Computed values

r2SCAN ΔSCF on r2SCAN+rVV10 geometries predicts that a surface Mo atom (bonded to H and 10 Mo, and to C of the adsorbate; 0.1 Å above the adsorbate-free surface's top heavy atom) beside reacted AlHMe2 (split into CH3Al (on Mo), H (on Mo) and CH3 (on Mo)) on uncovered (110) face of molybdenum (coverage 0.89 × 10¹⁴ cm⁻²) (remark: its lab check passed, but had no case like this; other products may be lower) has a Mo 3d5/2 binding energy (referenced to the Fermi level, calibrated to one measured line) of 227.82 eV, a Mo 3d5/2 BE shift from the substrate signal of -0.08 eV, an initial-state term of ΔE_B(Mo 3d5/2) relative to the substrate line of 0.09 eV and a Mo 3d5/2 core-level shift from the substrate line (final-state part only) of -0.17 eV.